Ba2MgAu (R3m), (11-20) surface, 19.0 Å film | HISS | average DOS within approximately ±0.2 eV of the Fermi level: 0.760 states/eV per atom
WCo2Ni, thin film exposing the (100) face, approximately 9 Å in thickness, {110}-oriented in the parent tetragonal frame, iron in place of the outermost cobalt | LDA | average DOS within approximately ±0.2 eV of the Fermi level: 1.337 states/eV per atom | DOS spin polarization near EF: -20.55 % | largest local magnetic moment (spin contribution): 2.035 Bohr magnetons
NiAg2Zn5(100) (I4/mmm), 8.0 Å thick film | HSE06 (remark: doubtful) | average DOS within approximately ±0.2 eV of the Fermi level: 0.235 states/eV per atom
MgYAuAg, (110) film, about 7 Å thick, with In for the outermost Ag | LDA | average DOS within approximately ±0.2 eV of the Fermi level: 0.681 states/eV per atom
Ti3Ir2Pt (P4/mmm) | PBEsol | average DOS within approximately ±0.2 eV of the Fermi level: 1.001 states/eV per atom | G_VRH: 85.55 GPa | modulus of elasticity (Hill average): 228.9 GPa | elastic tensor component C11: 370.0 GPa | elastic tensor component C12: 157.3 GPa | elastic tensor component C13: 175.9 GPa
AuSnAs, thin film exposing the (11-20) face, roughly 8 angstroms thick, using the ordered phase's crystallographic axes, outermost gold atoms replaced by lithium | PBEsol | average DOS within approximately ±0.2 eV of the Fermi level: 0.361 states/eV per atom
Ti2Pt3(001) (Cmcm), 6.9 Å thick film | r2SCAN+SOC | average DOS within approximately ±0.2 eV of the Fermi level: 0.639 states/eV per atom
ThRh2B2C (I4/mmm), (100) surface, 7.7 Å film | r2SCAN+SOC | average DOS within approximately ±0.2 eV of the Fermi level: 0.359 states/eV per atom